Compound & Functional & Remark & Reaction barrier measured from the adsorbed reactant [eV] \\
\hline
the reaction BBB* → B2* + B* on Co/Si-terminated CoSi(100) & rev-vdW-DF2 & this method missed its lab check; the surface itself rearranges; an adsorbed atom has sunk below the surface; the saddle has no imaginary mode on a rigid slab & 0.96 \\